DFT results

CoSiTa in Pnma, orthorhombic; DFT-r2SCAN; theoretical density: 11.40 g/cm³; energy above the convex hull of competing phases: -119 meV/atom; cohesive energy: 6.43 eV atom⁻¹; N(EF): 0.22 per eV per atom